Calculated properties

HfTaSSe3 (space group P3m1) was studied in r2SCAN, where its density of states within about 0.4 eV of the Fermi energy equals 0.344 states/eV per atom.
A neutral In-site vacancy (V_In) (site 2 of 5) in In₅Al₃As₈ (space group Pm) (32-atom cell) was studied in r2SCAN+D3(BJ), where its largest atomic spin magnetic moment equals 0.381 Bohr magnetons.
Within MACE-MPA-0 (machine-learned potential), Ge4Se5O3 (space group P1) is found to have a Debye temperature ΘD from the average sound velocity of 202.1 K.
A neutral Sb-site vacancy (V_Sb) (site 1 of 4) in Sb₈Se₃ (space group C2/m) (44-atom cell) was studied in r2SCAN+D3(BJ), where its density of states within about 0.4 eV of the Fermi energy equals 0.216 states/eV per atom.
Bi substituting for Ni (Bi_Ni) in HfNi₂Si₂ (space group I4/mmm) (10% Bi) was studied in r2SCAN, where its density of states within about 0.4 eV of the Fermi energy equals 0.391 states/eV per atom.
Within HSE06, the CaCuP₂(001) surface (space group Cmcm) (12.8 Å film) (remark: doubtful: the cells may differ in a second way, such as a distortion that only some of them made, so their differences needn't come from the stated change) is found to have an E_vac − EF of 4.07 eV.
HfTaTeSSe2 (space group C2/m) was studied in r2SCAN+rVV10 (remark: doubtful: it includes the strain energy of another functional's geometry), where its formation energy equals -1.13 eV atom⁻¹.
Ti substituting for Ta (Ti_Ta) (site 2 of 2) in Ta₃Nb₄C₇ (space group R3̄m) (11.1% Ti) was studied in r2SCAN+SOC, where its density of states within about 0.4 eV of the Fermi energy equals 0.327 states/eV per atom.
Within r2SCAN+rVV10, RhPt₂Cu₂Ni₃ (space group C2/m) is found to have a computed band gap of 0.00 eV.
the TiTaNiAu(110) surface (space group P4mm) (6.7 Å film) was studied in r2SCAN, where its density of states within about 0.2 eV of the Fermi energy equals 0.803 states/eV per atom.
InGaAl₂O₆ (space group R3m) was studied in DD-RSH-CAM, where its computed width of the largest electronic gap close to EF equals 5.740 eV and its computed energy gap between occupied and unoccupied states equals 5.740 eV.
Within LDA, Cl substituting for F (Cl_F) (site 1 of 2) in In₂TiF₆ (space group C2/m) (1 in 18) (remark: doubtful: it includes the strain energy of another functional's geometry) is found to have a substitutional energy of 2.29 eV.
Within PBEsol+D3(BJ), a neutral As-site vacancy (V_As) in Al₃P₂As (space group P3m1) (24-atom cell) (remark: doubtful: the moment doesn't fit the electron count, so bands are partly filled on this k-mesh) is found to have a net spin magnetization integrated over the cell of 0.704 Bohr magnetons and a largest atomic spin magnetic moment of 0.045 Bohr magnetons.
Within r2SCAN, Hf₃MnPd₂ (space group P4mm) is found to have an a of 3.265 Å, a c lattice constant of 10.19 Å, a D_calc of 12.28 g/cm^3, an average nearest-neighbor distance ⟨dNN⟩ of 2.818 Å and a mean nearest-neighbour (NN) distance of manganese for a coordination number of 14 of 2.991 Å.
Hf substituting for Mg (Hf_Mg) in B3 MgSe (1 in 27) was studied in DD-r2SCANH, where its net spin magnetization integrated over the cell equals 2 Bohr magnetons and its largest atomic spin magnetic moment equals 1.193 Bohr magnetons.
Within HSE06, PNO (space group Cc) is found to have an a of 6.614 Å, a unit cell dimension b of 6.624 Å, a c lattice constant of 4.638 Å and a conventional unit cell angle β of 131.1 degrees.
Within N12, Na4InBr5 (space group I4/m) (remark: doubtful) is found to have an average electron effective mass of 0.48 m_0.
Cu substituting for Zn in CdSnZnO3 (space group P21/m) (1 in 4) was studied in HSE06+D3(BJ), where its computed width of the largest electronic gap close to EF equals 1.744 eV, its computed energy gap between occupied and unoccupied states equals 1.744 eV, its net spin magnetization integrated over the cell equals 1 Bohr magnetons and its largest atomic spin magnetic moment equals 0.703 Bohr magnetons.
Neutral Au on the Zr site (Au_Zr) in Zr₃Pt₂AuAl₃ (space group P31m) (54-atom cell) was studied in MGGAC, where its density of states within about 0.4 eV of the Fermi energy equals 0.489 states/eV per atom.
PtPd9Bi2 (space group P4/mmm) was studied in r2SCAN, where its a equals 4.042 Å and its c lattice constant equals 12.07 Å.
Bi substituting for Zr (Bi_Zr) (13-fold site) in Zr₆ZnN (space group P1̄) (1 in 18) was studied in r2SCAN, where its density of states within about 0.4 eV of the Fermi energy equals 0.715 states/eV per atom.
Within PBEsol, La₂Nb₂O₅S₂ (space group I4/mmm) is found to have a density of states within about 0.4 eV of the Fermi energy of 0.354 states/eV per atom.
Y₆ZnTe₂ (space group P6̄2m) was studied in PBEsol, where its density of states within about 0.4 eV of the Fermi energy equals 1.227 states/eV per atom.
Within MACE-MPA-0 (machine-learned potential), Ga₂PAs (space group P4/mmm) is found to have an atomic volume of 17.8 Å3/atom.